Computed values

compound	case	functional	remark	EB(Hf 4f7/2) (adsorbate-free surface E_vac = 0, calibrated to one experimental line) [eV]
hydroxylated monoclinic HfO2 (-111) facet with 2.3 terminal OH and 2.3 μ-OH groups per nm²	surface Hf atom (bonded to 6 O, and to S of the adsorbate; 1.8 Å below the adsorbate-free surface's top heavy atom) beside intact adsorbed PhSH, θ = 0.76 nm⁻²	r2SCAN ΔSCF on r2SCAN+rVV10 geometries	its lab check passed, but had no case like this; its calibration, in a metal, may not carry over; less sure for a transition metal in a compound	21.37